First-principles data

With r2SCAN+rVV10//rev-vdW-DF2, we obtain for AlCl3/RuAl(100) (Al-terminated) (remark: the same calculation in rev-vdW-DF2 missed its lab check) an adsorption energy E_ads (negative = bound) of -2.66 eV and a formation energy (reference species: Al(s), HCl(g), H2(g)) of -5.78 eV.
Calculations on O3 adsorbed at a hydroxylated β-Ga2O3(010) surface with 5.8 singly coordinated and 5.8 bridging OH per nm² (molecular adsorption, coverage 0.73 nm⁻²) with RPBE-D3//r2SCAN+rVV10 (remark: not checked against measurements) yield an adsorption energy (negative if bound) of -0.21 eV.